Task: estimate the HSE06 on r2SCAN geometries result for an O atom (bonded to 2 Ga and 1 Zn; 3.41 Å from the defect) at interstitial H (charge -1; as H on metal; nearest metals Zn at 1.6 Å, Ga at 2.6 Å, Zn at 2.6 Å, Zn at 3.0 Å and Ga at 3.1 Å) in amorphous GaZnO_x (Ga/Zn = 1/1) (remark: such values missed their lab check; a learned potential made the glass; usually not the lowest form at this charge; the sign means little, as η is near 1).
Answer: nuclear quadrupole coupling constant C_Q of ¹⁷O -5.04 MHz

Q: What does DFT-r2SCAN give for an O atom (bonded to 1 In, 1 Ga and 1 Zn; 2.69 Å from the defect) at an O vacancy holding one H (charge -1; as H on metal; the missing O was bonded to 2 In, 1 Ga and 1 Zn; nearest metals Ga at 1.8 Å, Zn at 1.9 Å, In at 2.3 Å, In at 3.5 Å and In at 3.6 Å) in amorphous InGaZnO4 (cooled at 270 K/ps) (remark: such values missed their lab check; a learned potential made the glass; metals trap two of the electrons, and in HSE06 such forms are almost never as stable as charge +1; includes a lasting rearrangement of the glass)?
A: The nuclear quadrupole coupling constant C_Q of ¹⁷O is 2.39 MHz and the quadrupole asymmetry parameter η is 0.79.